PBEsol + Landauer transport gives Co-doped Σ5 (310)[001] symmetric tilt grain boundary in fcc Ir (Ir-site substitution, solute areal density 4.28 nm⁻²) (remark: the same calculation in r2SCAN missed its lab check on pure metals' clean boundaries; the solute hardly binds there; the solute's site lies off the boundary plane; the functionals differ widely on the added resistance; what a magnetic solute adds depends strongly on the functional; may not be converged) an added area-specific resistance vs. the undoped boundary of -0.050 fΩ m², a resistance-area product of 0.734 fΩ m², an average electron reflection coefficient of 60.1 % and a ballistic Landauer conductance per unit area of 0.8193 ×10¹⁵ S/m².
PBEsol with spin–orbit coupling + Landauer transport gives C at the Σ17 (530)[001] symmetric tilt grain boundary in bcc W (interstitial, 3.42 solute atoms per nm²) (remark: the same calculation in r2SCAN missed its lab check on pure metals' clean boundaries; the solute changed the boundary's structure; may not be converged) an added area-specific resistance vs. the undoped boundary of -0.21 fΩ m², a resistance-area product of 1.42 fΩ m², an average electron reflection coefficient of 52.6 % and a ballistic Landauer conductance per unit area of 0.3709 ×10¹⁵ S/m².
LAK + Landauer transport gives boron at the Σ19 (331)[11̄0] symmetric tilt grain boundary in fcc copper (interstitial site, solute coverage 0.9 atoms/nm²) (remark: the same calculation in r2SCAN missed its lab check on pure metals' clean boundaries; may not be converged) an added area-specific resistance vs. the undoped boundary of 0.004 fΩ m², a resistance-area product of 0.268 fΩ m², an average electron reflection coefficient of 23.6 % and a ballistic Landauer conductance per unit area of 0.8815 ×10¹⁵ S/m².